DFT results

With r2SCAN, we obtain for Sr2OTe (P4/nmm, tetragonal) a density of 4.86 g/cm³, an energy above competing phases of 1 meV/atom and a cohesive energy of 4.68 eV/atom.

With r2SCAN+rVV10, we obtain for bismuth oxyselenide (I4/mmm, tetragonal) a density of 9.58 g/cm³, an energy above competing phases of -70 meV/atom and a cohesive energy of 3.81 eV/atom.

With r2SCAN, we obtain for Mg3ZnGa3 (C2/m, monoclinic) a density of 4.36 g/cm³, an energy above competing phases of 26 meV/atom, a cohesive energy of 2.30 eV/atom and a states at Fermi level of 0.28 per eV per atom.

With rev-vdW-DF2, we obtain for Pb2Pr4Cl3 (P-3m1, trigonal) a density of 6.55 g/cm³, an energy above competing phases of 144 meV/atom and a states at Fermi level of 0.28 per eV per atom.

With r2SCAN, we obtain for Au2HgGa2 (P63/mmc, hexagonal) a density of 11.89 g/cm³, an energy above competing phases of 43 meV/atom, a cohesive energy of 2.73 eV/atom and a states at Fermi level of 0.32 per eV per atom.

With r2SCAN, we obtain for Hf4C2N (C2/m) a density of 12.86 g/cm³, an energy above competing phases of 96 meV/atom, a cohesive energy of 7.69 eV/atom and a states at Fermi level of 0.31 per eV per atom.

Calculations on Sc3SbSe2 (C2/c) with r2SCAN yield a density of 5.20 g/cm³, an energy above competing phases of 43 meV/atom, a cohesive energy of 4.84 eV/atom and a states at Fermi level of 0.52 per eV per atom.

Calculations on double perovskite Ba2ScNbO6 (Fm-3m) with r2SCAN yield a density of 6.04 g/cm³, an energy above competing phases of -88 meV/atom and a cohesive energy of 6.58 eV/atom.

Calculations on barium tellurite (P21/m, monoclinic) with r2SCAN+rVV10 yield a density of 5.67 g/cm³, an energy above competing phases of -23 meV/atom and a cohesive energy of 4.81 eV/atom.

With PBE0, we obtain for NdScO3 (Pnma) a density of 6.10 g/cm³ and an energy above competing phases of -31 meV/atom. As measured, NdScO3 (Pnma) has a density of 6.122 g/cm³ (perovskite, from unit-cell volume).

With r2SCAN, we obtain for MgHfN2 (I41/amd, tetragonal) a density of 8.60 g/cm³ and an energy above competing phases of -159 meV/atom.

With r2SCAN, we obtain for columbite-type magnesium metaniobate a density of 4.97 g/cm³, an energy above competing phases of -57 meV/atom and a cohesive energy of 6.51 eV/atom. In experiments on it, the density is 4.99 g/cm³ (magnocolumbite).

With r2SCAN+rVV10, we obtain for Cs2SmF5 (Pnma) a density of 5.01 g/cm³ and an energy above competing phases of 47 meV/atom.

Calculations on PrHfSbO6 (P312, trigonal) with r2SCAN yield a density of 6.97 g/cm³ and an energy above competing phases of 47 meV/atom.

Calculations on TmAl3C3 (P63/mmc, hexagonal) with HSE06 yield a density of 5.57 g/cm³ and an energy above competing phases of -112 meV/atom.

With r2SCAN, we obtain for Ti3Sn7O20 (Cmmm, orthorhombic) a density of 6.18 g/cm³, an energy above competing phases of 30 meV/atom and a cohesive energy of 5.37 eV/atom.